First-principles data

PBEsol predicts that ZrSiGe$_2$O$_8$ (space group No. 10) has an alloy formation enthalpy from the P2/m parent compounds ZrGe$_3$O$_8$ and ZrSi$_3$O$_8$ of 8.293 meV atom⁻¹.